Simulation summary

At the r2SCAN+rVV10 level, ZnTi<sub>5</sub>Sb<sub>2</sub> in I4/mcm, no. 140 shows a net magnetic moment of 0.00 μB per atom.
At the r2SCAN meta-GGA level, L10 MnPd in P4/mmm shows a net magnetic moment of 0.00 μB per atom.
According to r2SCAN meta-GGA, Rb2CrSe3 in C2/c (remark: the magnetic order is undecided) has a net magnetic moment of 0.33 μB per atom.
According to r2SCAN meta-GGA, Laves phase Bi<sub>2</sub>Rb has a net magnetic moment of 0.00 μB per atom.
At the r2SCAN meta-GGA level, Ti4GeN2 in Cmcm shows a net magnetic moment of 0.00 μB per atom.
According to r2SCAN meta-GGA, Ti5Ga2C3 in R-3m has a net magnetic moment of 0.00 μB per atom.
According to r2SCAN+rVV10, SnCsS<sub>3</sub> in P-1, no. 2 has a net magnetic moment of 0.00 μB per atom.
At the r2SCAN+rVV10 level, HoBr<sub>3</sub> in C2/m, no. 12 (remark: 4f moments left out) shows a net magnetic moment of 0.00 μB per atom.
According to r2SCAN+rVV10, CuFe2GaTe4 in I-42m has a net magnetic moment of 0.00 μB per atom.
According to r2SCAN+rVV10, In<sub>2</sub>GeI<sub>8</sub> in C2/m, no. 12 has a net magnetic moment of 0.00 μB per atom.
According to r2SCAN meta-GGA, InMgSc in P-62m, no. 189 has a net magnetic moment of 0.00 μB per atom.
According to r2SCAN+rVV10, Ac<sub>3</sub>SiTe<sub>2</sub> in Fddd, no. 70 has a net magnetic moment of 0.00 μB per atom.
At the r2SCAN meta-GGA level, TaNiPt2 in I4/mmm shows a net magnetic moment of 0.00 μB per atom.
At the r2SCAN meta-GGA level, La<sub>3</sub>Si<sub>2</sub> in P4/mbm, no. 127 (remark: the magnetic order is undecided) shows a net magnetic moment of 0.15 μB per atom.
At the r2SCAN+U+rVV10 level, CoCs<sub>3</sub>I<sub>5</sub> in Pnma, no. 62 shows a net magnetic moment of 0.00 μB per atom.
According to r2SCAN meta-GGA, ZnMnGe in F-43m, no. 216 has a net magnetic moment of 1.18 μB per atom.